Computed values

Compound; System; Functional; Remark; +2/0 trap level above the valence band edge of amorphous Y2O3 [eV]
an O vacancy near the interface of amorphous Y2O3 on amorphous SiO2; 3.0 Å into the amorphous SiO2 from interface 1, at a site bonded to 2 Si; HISS; "one site in one model; a nearby site is lower; a lower state of another sort isn't counted; includes a wider rearrangement of the stack; not converged with the cell's size; the same calculation in HSE06 missed its lab check"; 2.36